[optB88-vdW//rev-vdW-DF2] reaction Al(C2H5)2(EtCp)* → Al(C2H5)(EtCp)* + C2H5* on Al/Ni-terminated NiAl(110) (remark: this method puts whole depositions too far uphill; a bond is so stretched that an adsorbate may be little more than its pieces): energy of reaction with all species adsorbed separately = -0.06 eV
[scalar-relativistic LDA] isolated Ni⁰–Tl⁰ atom pair, lowest electronic state found, head-on collision, by centre-of-mass energy (remark: not checked against measurements; lacks spin-orbit coupling, which matters here): internuclear separation at closest approach for E = 1 eV = 1.817 Å, internuclear separation at closest approach for E = 3 eV = 1.738 Å, internuclear separation at closest approach for E = 10 eV = 1.585 Å, internuclear separation at closest approach for E = 30 eV = 1.387 Å, internuclear separation at closest approach for E = 100 eV = 1.132 Å
[PBEsol on r²SCAN geometries] CuAl₂ (copper dialuminide) (space group I4/mcm), zinc substitutional on aluminum (Zn(Al)), rich limits set by the pure elements or spontaneous vacancies, ignoring other compounds (remark: not checked against measurements): E_sol(Zn), Cu-rich, μ_Zn = E_bulk(Zn) = 0.10 eV, E_sol(Zn), Al-rich, μ_Zn = E_bulk(Zn) = 0.36 eV
[r²SCAN with spin–orbit coupling] BaPtSi₃ (space group I4mm), r2SCAN structure: ⟨vF⟩ = 7.03 ×10⁵ m/s